Computed values

Within r²SCAN, TiRuPtGa (I-4m2) is found to have a Vzz at the Pt nucleus of 14.1 ×10²¹ V/m² and an EFG asymmetry parameter η at the Pt site of 0.00.
Ir-193 Mossbauer data on La2Ir3Al (R-3m) was studied in r²SCAN, where its Mössbauer quadrupole splitting of iridium equals 5.27 mm/s, its Vzz at the Ir nucleus equals 32.5 ×10²¹ V/m² and its EFG asymmetry parameter η at the Ir site equals 0.56.
MnScAlS4 (Imma) was studied in r2SCAN+SOC, where its magnetic anisotropy energy density equals 0.014 MJ/m³ and its magnetocrystalline anisotropy energy equals 0.012 meV per magnetic atom.
The 193Ir Mössbauer spectrum of Ir2AuSi4 (R-3m) was studied in r²SCAN, where its Mössbauer quadrupole splitting of iridium equals -0.80 mm/s, its Vzz at the Ir nucleus equals -5.20 ×10²¹ V/m² and its EFG asymmetry parameter η at the Ir site equals 0.00.
Within r2SCAN with HSE06 band edges, the point defect Mn(Sr) in delta′-SrSiO3 (4e site, x = 0.26, y = 0.59, z = 0.34, in the growth limit that most favours the defect) (remark: further charges may be stable) is found to have a formation energy (EF = Eg/2) of 1.09 eV.
Ca2IrC2 (P-3m1) was studied in r²SCAN, where its magnitude of CQ(Ir) equals 1321 MHz, its frequency of the uppermost Ir NQR line equals 660 MHz and its Vzz at the C nucleus equals -4.19 ×10²¹ V/m².
Within r2SCAN+SOC, NaCa2VF8 (Cmmm) is found to have a m_orb(V) for M ∥ b of -0.040 μ_B.
Holes in the valence band of Sr5Ge2N6 (C2/c) was studied in HSE06+SOC, where its thermoelectric power at 300 K and a carrier density of 1e+21 cm⁻³ equals 74 μV K⁻¹.
The point defect Zr(La) in X1-La2SiO5 (4e site (0.01, 0.12, 0.23)) was studied in r2SCAN with HSE06 band edges, where its ε(-2/-3) − Ev equals 6.06 eV and its Ec − ε(-2/-3) equals 0.18 eV.
(NO2)OsF6 (Cmmm) was studied in r2SCAN+rVV10, where its Vzz at the Os nucleus equals -5.64 ×10²¹ V/m², its EFG asymmetry parameter η at the Os site equals 0.69, its magnitude of CQ(Os) equals 117 MHz, its frequency of the uppermost Os NQR line equals 63.2 MHz, its Vzz at the N nucleus equals -0.76 ×10²¹ V/m² and its EFG asymmetry parameter η at the N site equals 0.54.
La3Mn4Sn4 (Immm) was studied in r2SCAN+SOC, where its magnetic anisotropy energy density equals 0.25 MJ/m³ and its magnetocrystalline anisotropy energy equals 0.11 meV per magnetic atom.
Within r2SCAN+SOC, CrGeON (P4/mmm) is found to have a magnetocrystalline anisotropy energy of -0.19 meV per magnetic atom.
Fr2HgF4 (I4/mmm) was studied in r²SCAN, where its Vzz at the Hg nucleus equals -13.5 ×10²¹ V/m², its EFG asymmetry parameter η at the Hg site equals 0.00, its magnitude of CQ(Hg) equals 126 MHz and its frequency of the uppermost Hg NQR line equals 63.1 MHz.
Within r2SCAN+rVV10, P63/mmc CuS (0001) deposited on P3121 GaPO4 (0001) is found to have a shortest interfacial contact distance of 1.94 angstrom.
The point defect Cl(O) in pyrochlore Tm2Ti2O7 (48f (0.42, 0.12, 0.12), growth conditions giving the lowest defect formation energy) was studied in r2SCAN with HSE06 band edges (remark: further charges may be stable), where its formation energy (EF = Eg/2) equals 1.06 eV.
The point defect S(N) in hexagonal antiperovskite Ba3SbN (P63/mmc) (growth conditions giving the lowest defect formation energy) was studied in r2SCAN+rVV10 with HSE06 band edges (remark: further charges may be stable), where its defect formation energy of the +1 charge state for EF at the valence band edge equals -0.29 eV and its defect formation energy of the 0 charge state for EF at the valence band edge equals 1.14 eV.
Within r²SCAN, Ti3Pd4Au (Pmma) is found to have a Vzz at the Au nucleus of -12.2 ×10²¹ V/m², an EFG asymmetry parameter η at the Au site of 0.59, a magnitude of CQ(Au) of 161 MHz and a frequency of the uppermost Au NQR line of 85.0 MHz.
Within r2SCAN+rVV10, RbHgRhCl6 (P312) is found to have a magnitude of CQ(Hg) of 82.1 MHz and a frequency of the uppermost Hg NQR line of 41.0 MHz.
Within r2SCAN+SOC, conduction-band electrons in ReO2F3 (P21/c) (remark: The electrons are so heavy that they may hop rather than move in bands, which the calculation assumes) is found to have a (S²σ/τ)_max at T = 300 K of 3.6 ×10¹⁰ W/(m K² s), a (S²σ/τ)_max at T = 600 K of 3.3 ×10¹⁰ W/(m K² s) and a (S²σ/τ)_max at T = 900 K of 3.0 ×10¹⁰ W/(m K² s).
La2IrZnC (P4/mmm) was studied in r²SCAN, where its magnitude of CQ(Ir) equals 1378 MHz and its frequency of the uppermost Ir NQR line equals 689 MHz.
SrLaCuSeS2 (Cmcm) was studied in GW (G0W0 from r2SCAN), where its theoretical electronic band gap equals 2.6 eV.
The point defect Fe(Sn) in Ba2TiSnO6 (Fm-3m) (growth conditions giving the lowest defect formation energy) was studied in r2SCAN with HSE06 band edges (remark: further charges may be stable), where its defect formation energy of the +2 charge state for EF at the valence band edge equals -1.89 eV, its defect formation energy of the +1 charge state for EF at the valence band edge equals -0.85 eV and its defect formation energy of the 0 charge state for EF at the valence band edge equals 0.71 eV.
Within r²SCAN, Rh3PtGa2 (P2/m) is found to have a Vzz at the Pt nucleus of -4.44 ×10²¹ V/m² and an EFG asymmetry parameter η at the Pt site of 0.36.
Cr2Se3 (P-31c) was studied in r2SCAN+SOC, where its magnetic anisotropy energy density equals 0.0013 MJ/m³ and its magnetocrystalline anisotropy energy equals 0.0004 meV per magnetic atom.
Within r2SCAN+SOC, CrTiTe4 (C2/m) is found to have a magnetic anisotropy energy density of 0.055 MJ/m³ and a magnetocrystalline anisotropy energy of 0.055 meV per magnetic atom.
Within r²SCAN, CeInOSe2 (P4/nmm) is found to have a Bader volume averaged over Ce sites of 18.3 Å3, a Bader volume averaged over In sites of 17.8 Å3, a Bader volume averaged over O sites of 12.2 Å3 and a Bader volume averaged over Se sites of 30.8 Å3.
Within r²SCAN, Ba4Zn2Ga (R-3m) is found to have a Vzz at the Zn nucleus of 0.36 ×10²¹ V/m², a magnitude of CQ(Zn) of 1.06 MHz, a frequency of the uppermost Zn NQR line of 0.317 MHz, a Vzz at the Ga nucleus of -0.21 ×10²¹ V/m², a magnitude of CQ(Ga) of 0.861 MHz and a frequency of the uppermost Ga NQR line of 0.431 MHz.
Rh3PtSi2 (Pmc21) was studied in r²SCAN, where its Vzz at the Pt nucleus equals -2.48 ×10²¹ V/m² and its EFG asymmetry parameter η at the Pt site equals 0.44.
Within r²SCAN, SrHgPb (P63mc) is found to have a magnitude of CQ(Hg) of 124 MHz and a frequency of the uppermost Hg NQR line of 61.8 MHz.
Within r2SCAN+rVV10, I41md TaAs(001) on P41212 TeO2(100) (remark: this method failed a lab check: work of separation) is found to have a work of interfacial separation of 2.36 J/m^2.
Within r²SCAN, BaMo2O5(SeO3)2 (Cmc21) (300 K) is found to have a four-phonon percentage of the total scattering rate of heat-carrying phonons of 13 and an off-diagonal contribution to lattice thermal conductivity in percent of 38.
Within r2SCAN with HSE06 band edges, the point defect S(O) in In2O3 (Pbcn) (8d site (0.15, 0.39, 0.4), growth conditions most favorable to the defect) (remark: further charges may be stable) is found to have a defect formation energy of the +1 charge state for EF at the valence band edge of 0.39 eV.